Computed values

WZ indium(III) phosphide / RPBE+D3 / arithmetic mean of the Voigt and Reuss shear moduli: 30.16 GPa / E_VRH: 77.57 GPa / second-order elastic constant C11: 103.5 GPa / second-order elastic constant C12: 43.69 GPa / second-order elastic constant C13: 31.44 GPa; vs expt.: InP (F-43m): shear modulus = 33 GPa, Young's modulus = 89 GPa
tetragonal sodium tin oxide (Na2Sn2O5) (P4/mmm) / PBE (remark: doubtful: the cell is unstable against strain in DFT) / second-order elastic constant C11: 65.99 GPa / second-order elastic constant C12: 238.9 GPa / second-order elastic constant C13: 38.53 GPa / second-order elastic constant C33: 106.0 GPa / second-order elastic constant C44: 18.37 GPa
cubic GeSi7 (P-43m) / PBE / mean atomic volume: 21 Å³ per atom
SnHfSi2O8 (Cmmm), on the lattice of SnGeSi2O8 / r2SCAN (remark: without LO-TO splitting) / maximum zone-center phonon frequency (no LO-TO splitting): 985 1/cm
alpha-gallium(III) oxide (R-3c), +2% uniaxial deformation along [0001] / GFN1-xTB (tight binding) / energy relative to the unstrained structure: 2.309 meV/atom / uniaxial stress σ (positive in tension): 3.549 GPa
monoclinic C5GeSi5Sn (Cm), +2.4% shear deformation between [100] and [010] / PET-MAD-S 1.6 (machine-learned potential) / energy relative to the unstrained structure: 2.391 meV/atom / shear stress component: 2.563 GPa
AsBNP (P3m1) / r2SCAN / mean atomic volume: 14 Å³ per atom
cubic strontium hafnate (Pm-3m) / PBE / calculated bandgap: 3.7 eV; vs expt.: band gap = 6.1 eV (cubic perovskite)